C$_{7}$H$_{7}$ClN$_{2}$S [P$\bar{1}$], 2 GPa by HSE06+D3 => unit-cell edge length a 5.109 Å, lattice parameter b 8.408 Å, unit-cell parameter c 8.805 Å, mass per unit volume 1.688 g/cm³, mean nearest-neighbour distance 1.179 Å, first-shell ⟨d⟩ at the Cl site 1.717 Å
Y$_{4}$GeBiSe$_{2}$ [Imma] by r2SCAN => atomic volume 26.4 Å^3/atom
Sr$_{3}$In$_{2}$O$_{6}$ [I4/mmm], under biaxial strain of -1.5% in the (001) plane by r2SCAN => calculated minimum vertical band gap 2.450 eV
Pd6AuPt [P4/mmm] by LDA => density of states N(E) averaged over approximately E$_{F}$ ± 0.2 eV 1.912 states/eV per atom
NbWMoS$_{6}$ [P3m1], -1.5% uniaxial deformation along [11$\bar{2}$0] by r2SCAN+D3(BJ) => atomic volume 18.1 Å^3/atom
Mn$_{4}$Rh$_{4}$CuIr$_{3}$Si$_{4}$ [P$\bar{4}$3m] by MACE-MPA-0 (machine-learned potential) => formation energy from the elements -0.46 eV per atom
RuCrCoGa [F$\bar{4}$3m] by r2SCAN+rVV10 => net spin moment 0.54 μ_B/atom
ordered GaTe$_{0.5}$S$_{0.5}$ [R3m], uniaxial ε_[1$\bar{1}$00] = -3%, ε$_{⊥}$ = 0 by GW (G0W0 from r2SCAN) => calculated minimum vertical band gap 1.579 eV
AlIn$_{5}$P$_{4}$Sb$_{2}$ [Cm] by HSE06 => calculated band gap 0.65 eV
Ir$_{3}$Si [I4/mcm], under biaxial strain of +4.5% in the (001) plane by LDA => density of states N(E) averaged over approximately E$_{F}$ ± 0.2 eV 0.896 states/eV per atom
Al$_{5}$GaAs$_{5}$Se [P1], in the unit cell of ScAl$_{5}$As$_{5}$Se by r2SCAN => density of states N(E) averaged over approximately E$_{F}$ ± 0.4 eV 0.298 states/eV per atom
MoTi2NbN4 [R3m] by PBEsol => atomic volume 9.7 Å^3/atom
NbS2, sheet by PBEsol => WF 5.34 eV
ordered KGeAs$_{0.5}$Sb$_{0.25}$P$_{0.25}$ [Cm] by r2SCAN => mass per unit volume 3.711 g/cm³, mean nearest-neighbour distance 2.796 Å, unit-cell edge length a 25.98 Å, lattice parameter b 3.930 Å, unit-cell parameter c 6.806 Å, angle β between the conventional lattice vectors a and c 105.1 degrees
MnPd$_{5}$P [P4/mmm] by MACE-MPA-0 (machine-learned potential) => G$_{H}$ 58.01 GPa, VRH-averaged elastic modulus E 154.3 GPa, C$_{11}$ 210.0 GPa, C$_{12}$ 134.7 GPa, C$_{13}$ 108.4 GPa, C$_{33}$ 237.5 GPa
ordered Ta$_{0.5}$Nb$_{0.5}$W$_{3}$ [P4/mmm], under biaxial strain of +1% in the (001) plane by PET-MAD-S 1.6 (machine-learned potential) => atomic volume 16.6 Å^3/atom